Computed values

formula, space group, theory, remark, highest zone-center phonon [cm-1]
TaNbCN, Cm, PET-MAD-S 1.6 (machine-learned potential), without LO-TO splitting, 610
PbCdSnTe3, P3m1, GGA-PBEsol, without LO-TO splitting, 130
MoB4, Immm, GGA-PBEsol, without LO-TO splitting, 880
Ni2GeSi, P21/m, SevenNet-l3i5 (machine-learned potential), without LO-TO splitting, 359